{"compound": "rock-salt ScSe", "system": "molybdenum replacing scandium, 1 in every 16 substituted", "method": "r2SCAN+SOC", "remark": "doubtful: it includes the strain energy of another functional's geometry", "energy of substitution [eV]": 3.74}
{"compound": "CdZn2S3", "space_group": "P63mc", "system": "Mg substituting for Zn (site 2 of 2), 1 in 16", "method": "DFT-HSE06", "remark": "doubtful: it includes the strain energy of another functional's geometry", "energy of substitution [eV]": -1.24}
{"compound": "Ti₃Ga", "space_group": "Pm3̄n", "system": "aluminum replacing gallium, 1 in every 8 substituted", "method": "r2SCAN+D3(BJ)", "energy of substitution [eV]": 0.51}
{"compound": "YBiO₃", "space_group": "C2/c", "system": "tin replacing bismuth, 1 in every 8 substituted", "method": "SevenNet-l3i5 (machine-learned potential)", "energy of substitution [eV]": 0.28}
{"compound": "HfTaNb₂C₄", "space_group": "R3m", "system": "oxygen replacing carbon (next to 3 Hf and 3 Nb), 1 in every 16 substituted", "method": "DFT-PBEsol", "energy of substitution [eV]": -3.18}
{"compound": "HfZr2CN2", "space_group": "I4/mmm", "system": "O substituting for C, 1 in 5", "method": "DFT-PBEsol", "energy of substitution [eV]": -3.10}
{"compound": "pseudolyonsite (Cu₃V₂O₈)", "system": "tungsten replacing vanadium, 1 in every 4 substituted", "method": "DFT-PBEsol", "remark": "not the ground state", "energy of substitution [eV]": 0.43}
{"compound": "Ga₄As₃Sb", "space_group": "I4̄2m", "system": "silicon replacing gallium, 1 in every 20 substituted", "method": "r2SCAN+SOC", "remark": "doubtful: it includes the strain energy of another functional's geometry", "energy of substitution [eV]": 1.59}
{"compound": "Cs₃Ag₂Cl₃Br₂", "space_group": "Fmmm", "system": "iodine replacing chlorine (next to 6 Cs), 1 in every 9 substituted", "method": "DFT-r2SCAN", "energy of substitution [eV]": 0.58}
{"compound": "Y2Ni3ZnGe4", "space_group": "P-4m2", "system": "In substituting for Zn, 1 in 4", "method": "DFT-PBEsol", "energy of substitution [eV]": 0.71}
{"compound": "4H(b)-TaSe₂", "system": "bismuth replacing tantalum (site 1 of 2), 1 in every 16 substituted", "method": "PET-OMAD-S (machine-learned potential)", "remark": "doubtful: it includes the strain energy of another functional's geometry", "energy of substitution [eV]": 3.73}
{"compound": "Hf₃N₄", "space_group": "C2/m", "system": "lutetium replacing hafnium (site 2 of 2), 1 in every 12 substituted", "method": "DFT-PBEsol", "energy of substitution [eV]": 1.76}
{"compound": "Mg₅ZnGa₂", "space_group": "P6₃/mmc", "system": "lithium replacing magnesium (4-fold site), 1 in every 30 substituted", "method": "DFT-PBEsol", "remark": "doubtful", "energy of substitution [eV]": -0.18}
{"compound": "HgO", "space_group": "P3₂21", "system": "titanium replacing mercury, 1 in every 12 substituted", "method": "r2SCAN+rVV10", "energy of substitution [eV]": -6.28}
{"compound": "Li₃SrNb₄O₁₂", "space_group": "Im3̄", "system": "nitrogen replacing oxygen, 1 in every 24 substituted", "method": "vdW-DF-cx", "remark": "doubtful: it includes the strain energy of another functional's geometry", "energy of substitution [eV]": 3.08}
{"compound": "MgI₂", "space_group": "P3m1", "system": "sulfur replacing iodine (site 3 of 6), 1 in every 24 substituted", "method": "PET-OMat-S+D3(BJ) (machine-learned potential)", "energy of substitution [eV]": 1.43}
{"compound": "Ga₂Se₂Te", "space_group": "I4₁md", "system": "chlorine replacing tellurium, 1 in every 8 substituted", "method": "PBEsol+D3", "remark": "doubtful: it includes the strain energy of another functional's geometry", "energy of substitution [eV]": 0.02}
{"compound": "RbAuI₄O₁₂", "space_group": "C2", "system": "molybdenum replacing iodine (site 1 of 2), 1 in every 8 substituted", "method": "DFT (LDA)", "remark": "doubtful: it includes the strain energy of another functional's geometry", "energy of substitution [eV]": -5.39}
{"compound": "Ti₅Se₄", "space_group": "I4/m", "system": "lithium replacing titanium (12-fold site), 1 in every 15 substituted", "method": "r2SCAN+rVV10", "energy of substitution [eV]": 0.57}
{"compound": "Bi₂O₂Te", "space_group": "I4/mmm", "system": "beryllium replacing bismuth, 1 in every 10 substituted", "method": "DFT-r2SCAN", "energy of substitution [eV]": -0.99}
{"compound": "AgSbS₂", "space_group": "P1̄", "system": "cadmium replacing silver (2-fold site), 1 in every 8 substituted", "method": "DFT-r2SCAN", "energy of substitution [eV]": 0.39}
{"compound": "beta-Y2Si2O7", "space_group": "C2/m", "system": "La substituting for Y, 1 in 6", "method": "DFT-HSE06", "remark": "doubtful: it includes the strain energy of another functional's geometry", "energy of substitution [eV]": 0.41}
{"compound": "MgCd₅Te₆", "space_group": "P4̄m2", "system": "phosphorus replacing tellurium (site 1 of 3), 1 in every 12 substituted", "method": "DFT-HSE06", "energy of substitution [eV]": 2.20}
{"compound": "NiTeO", "space_group": "P4/nmm", "system": "palladium replacing nickel, 1 in every 8 substituted", "method": "DFT-r2SCAN", "energy of substitution [eV]": 0.49}